According to HSE06 hybrid DFT, P_Si associated with H near the HfO2/SiO2/Si0.75Ge0.25(001) interface, Si0.75Ge0.25 strained to Si (7.3 Å into the Si0.75Ge0.25 from interface 1, the upper (001) face of Si0.75Ge0.25 against SiO2) (remark: one site in one model; not checked against measurements) has a binding energy Eb referenced to an isolated H atom, positive for a bound state, with the defect charge unchanged at +1 of 0.59 eV.
According to r2SCAN meta-GGA, a Ga atom (bonded to 4 O; 3.51 Å from the defect) at an O vacancy (charge 0; the missing O was bonded to 2 In and 2 Zn; nearest metals Zn at 1.6 Å, Zn at 1.7 Å, In at 2.0 Å, In at 2.3 Å and Ga at 3.3 Å) in amorphous indium gallium zinc oxide with an atomic ratio of In:Ga:Zn = 5:1:3 (remark: such values missed their lab check; a learned potential made the glass; the structure isn't a minimum in HSE06) has a nuclear quadrupole coupling constant C_Q of ⁷¹Ga of -8.6 MHz and a ηQ of 0.27.
According to rev-vdW-DF2, a lone Co adatom on an octahedrally coordinated (1T) HfSe2 monolayer (remark: the same calculation in r2SCAN+rVV10 missed its lab check on metal adatoms; functionals disagree on its spin) has a ΔE_ads from the free atom (negative = exothermic) of -3.783 eV.
According to harmonic transition-state theory on RPBE//rev-vdW-DF2, the reaction AlH3(N(CH3)3)* → AlH2(N(CH3)3)* + H* on Al-terminated RuAl(100) precovered with 13.0 F per nm² (1.07 nm² cell) (remark: the surface itself rearranges; the layer rearranges into a higher form than its reference, and a lower one may exist; no saddle, as the path falls straight to the products; may be too fast, as any rise to the separated fragments isn't counted) has a log10 of the probability of reaction per impinging gas molecule at 300 °C, provided the layer does not block it of -0.8.
According to PBEsol (partly with r²SCAN force constants) + T-matrix and Boltzmann transport, an yttrium substitutional on silicon in 3C-SiC (charge +1, 2 unpaired electrons, no free-carrier scattering, 1e20 defects/cm³) (remark: the same calculation in r2SCAN missed its lab check on dopants that give free carriers; leaves out scattering by the defect's spin or reorientation; may not be converged in the phonon mesh; from a small supercell, whose images affect the defect strongly) has a κL (300 K, defect mass perturbation only) of 222 W m⁻¹ K⁻¹.
At the r2SCAN meta-GGA level, the gold interstitial in hexagonal ZrB2 in P6/mmm (remark: not checked against measurements; may not be converged with the cell's size; it pushes an atom of B off its site) shows a dissolution energy of Au, referenced to bulk Au of 8.85 eV.
According to HSE06-D3(BJ)//r²SCAN+rVV10, the reaction Sc(dmae)* + 2 F* → Sc vacancy + ScF2(dmae)(g) (dmae = 2-dimethylaminoethoxide) at a top Sc atom (originally bonded to 5 F) on 5-fold site on the ScF3(100) surface (1.62 nm² cell) (remark: not checked against measurements; includes a rearrangement of the surface; the vacancy's form may be peculiar to r2SCAN+rVV10) has an etch product desorption energy of 6.10 eV.
At the harmonic transition-state theory on rev-vdW-DF2 level, the reaction Ti(N(CH3)2)2Cl2* → Ti(N(CH3)2)2Cl* + Cl* on Al-terminated γ-TiAl(110) precovered with 6.6 H per nm² (1.37 nm² cell) (remark: this method missed its lab check on clean surfaces' barriers; the layer rearranges into a lower form than its reference; counts from the reactant's rearranged layer; may be too fast, as any rise to the separated fragments isn't counted) shows a log10(kf/s⁻¹) at 200 °C of 7.5, a log10(kf/s⁻¹) at 300 °C of 8.5 and a log10(kf/s⁻¹) at 400 °C of 9.3.
According to r2SCAN meta-GGA, an O atom (of a hydroxyl; neighbours In at 2.26 Å (which has 6 O), In at 2.37 Å (6 O), In at 2.39 Å (5 O); H at 0.973 Å; 0.97 Å from the defect) at interstitial H (charge -1; as a hydroxyl; nearest metals Zn at 2.6 Å, In at 2.7 Å, Ga at 2.8 Å, In at 2.9 Å and In at 2.9 Å) in amorphous indium gallium zinc oxide with an atomic ratio of In:Ga:Zn = 5:1:6 (remark: not checked against measurements; a learned potential made the glass; it may ionize in a larger cell; metals trap two of the electrons, and in HSE06 such forms are almost never as stable as charge +1; without the cell's charged background, about 0.2 eV higher per unit of positive charge; with the core hole its sign may differ) has a ΔEB(O 1s, initial state) with respect to the pristine-film O average of 0.28 eV and an O 1s BE shift (initial state only, same atom, defective minus pristine) of 0.51 eV.
At the r²SCAN on HSE06 geometries level, a germanium substitutional on aluminum complexed with a hafnium substitutional on aluminum in wurtzite AlN in P63mc (charge +1, spin 1/2, about C1 symmetry, nucleus: Al with 4 N at 1.88 to 1.89 Å, 3.16 Å from the atom with the most spin) (remark: this charge is never the stable one; the isotropic part lacks core polarization) shows an isotropic ²⁷Al HFCC of 29.6 MHz and a ²⁷Al anisotropic hyperfine constant b (A∥ = a + 2b) of 2.02 MHz.
According to r²SCAN on r²SCAN+rVV10 geometries, a C atom (bonded to N and 3 C; one of 2 alike) of intact adsorbed W(NtBu)2(NMe2)2 on clean (111) surface of iridium (coverage 0.63 per nm²) has a C Bader charge (ground state) of 0.45 e and a range (max − min) of C 1s shifts over like atoms in the initial-state approximation of 0.07 eV.
At the DD-PBE0 on HSE06 geometries level, a silver substitutional on zinc complexed with a nitrogen substitutional on oxygen in wurtzite ZnO in P63mc (charge 0, spin 1, about C1 symmetry, nucleus: Zn with 3 O at 1.95 to 1.98 Å and 1 N at 1.98 Å, 1.98 Å from the atom with the most spin) (remark: the ground state is unsure; the isotropic part lacks core polarization) shows a ⁶⁷Zn Fermi contact parameter a of -10.6 MHz and a ⁶⁷Zn dipolar hyperfine coupling T (A∥ = a_iso + 2T) of 2.13 MHz.
At the r²SCAN + transition-state theory with a kT/h prefactor level, a Ge dangling bond (backed by three Ge) near the interface of GeO2 on Ge(001) (0.9 Å into the Ge from interface 1, total charge 0, reaction: Ge-H → bare Ge + H in a nearby bond) (remark: one path at one site in one model; not checked against measurements) shows a log10 kf (kf in s⁻¹, ZPE-corrected) at 125 °C of -10.8, a log10 kf (kf in s⁻¹, ZPE-corrected) at 400 °C of -0.9, a log10(k_rev/s⁻¹) with zero-point energy correction at 125 °C of 4.0 and a log10(k_rev/s⁻¹) with zero-point energy correction at 400 °C of 7.8.
According to PBEsol at r²SCAN's lattice, a boron substitutional on gallium complexed with a gallium vacancy defect in wurtzite GaN (charge -1, C1 symmetry) has a mean B–N distance (defect B to 2 N neighbours) of 1.613 angstrom.
At the RPBE//r²SCAN+rVV10 level, the reaction MgCl* + F* + SiCl4(g) → MgCl2* + SiFCl3(g) at a top Mg atom (originally bonded to 3 O and 3 F) on fluorinated MgO(111), with 13.1 F per nm² (1.22 nm² cell) (remark: not checked against measurements; a state may be metastable) shows a ligand uptake energy (negative = exothermic) of 0.60 eV.
According to r²SCAN+rVV10, vacancy-compensated, anion-doped Pca2₁ Hf0.5Zr0.5O2 with N on 3.12% of anion sites and 1.56% of O sites empty ((111) film at -2% biaxial strain, one quasi-random Hf16Zr16O61N2 cell) has a mean Born charge of hafnium of 5.21 e, a mean Born charge of zirconium of 5.29 e, a mean Born charge of oxygen of -2.65 e and a mean Born charge of nitrogen of -3.11 e.
According to HSE06-D3(BJ)//r²SCAN+rVV10, the reaction B-O-H* + Sn(NMe2)4 → B-O-Sn(NMe2)3* + HNMe2 (next cycle's ligand exchange; following O-H* + BCl3 → O-BCl2* + HCl and then O-BCl2* + H2O → O-BCl(OH)* + HCl and then O-BCl(OH)* + H2O → O-B(OH)2* + HCl; the grafted B is bonded to one O of the surface) on α-cristobalite SiO2(101) with 4.9 single silanols per nm² (1.63 nm² cell) has a vacuum-aligned lowest empty level of the slab after reaction and purge of any gaseous product of -1.38 eV.
At the B3LYP-D4/C-PCM level, the first intermediate in the aqueous oxidation of the Si-Si bond of Si(OH)3-Si(GeH3)3 (a cluster model of SiGe) by peracetic acid (3 further explicit waters, etchant at 1 mol/L, multistep oxidation; at this point: adduct) shows a distance between the central Si and the leaving Si of 2.377 angstrom.
According to RPBE//r²SCAN+rVV10, the reaction Y* + F* + SiBr4(g) → YBr* + SiFBr3(g) at a top Y atom (originally bonded to 8 F) on (010) surface of YF3 (1.66 nm² cell) (remark: not checked against measurements) has a ligand uptake energy (negative = exothermic) of -0.13 eV.
According to r2SCAN meta-GGA, a freestanding NW (wire axis ∥ [100], D = 0.63 nm) of tetragonal Ta2Si in I4/mcm (12 atoms per repeat, as Ta8Si4, 300 K, current along the wire, by projection on atomic spheres) (remark: magnetic here, unlike the bulk, perhaps spuriously) has a ballistic conductance projected onto the under-coordinated atoms, normalised to the total of 100 %.
At the r²SCAN+rVV10 level, an Al atom (bonded to 3 C, and to F of the surface) of intact adsorbed AlMe3 on β-Si3N4(0001) with 6.0 F and 6.0 NH per nm² (coverage 0.67 per nm²) (remark: at best metastable, as a reacted form is lower) shows a bond length d(Al-C) of 1.96 angstrom, an Al–F(surf) bond length of 2.06 angstrom and a height above the topmost non-hydrogen atom of the adsorbate-free surface of 2.0 angstrom.
At the transition-state theory on r²SCAN+rVV10 level, the reaction Si-O + NH3 → Si-NH2 + H-O of one molecule with one Si-O bond in amorphous CaMgSi2O6 (at one 1.62 Å bond picked for a low transition state, with the attacked Si bonded to 4 O, and the leaving O to 1 Si, 2 Mg and 1 Ca at angles of 77°, 96° and 147° to the bond) (remark: not checked against measurements; a learned potential made the glass; other bonds change too; the search is unsure in glasses with a metal; the highest of 3 saddles; includes the molecule's move from another atom, where it may react more easily; rough, as the saddle's unstable mode wasn't resolved; the attacked bond doesn't fully break; no tunnelling or back reaction) shows a log₁₀ k (k in s⁻¹, from the reactant complex, 400 °C) of 1.9 and a log₁₀ k (k in s⁻¹, from the reactant complex, 900 °C) of 6.7.
At the r²SCAN on HSE06 geometries level, a manganese substitutional on gallium in zinc-blende GaAs (charge 0, spin 2, about C3v symmetry) shows a spin population summed over all As atoms of -0.54 electrons, a spin population summed over all Ga atoms of 0.11 electrons and a spin population summed over all Mn atoms of 4.43 electrons.
According to BEEF-vdW on rev-vdW-DF2 geometries, an ordered monolayer of the phosphonic acid C10H6F17O3P (R-PO(OH)2 → RPO3H* + H*, R = 1H,1H,2H,2H-perfluorodecyl, H* on a surface anion) on bare tetragonal SrTiO3(001), SrO-ended (3.3 molecules per nm², 1 per cell) (remark: not checked against measurements; protons moved, so the layer isn't quite the equation's product; includes a rearrangement of the surface) has a per-molecule reaction energy ΔEr (from the uncoated surface and gaseous reactant, ΔEr < 0 favorable) of -3.84 eV.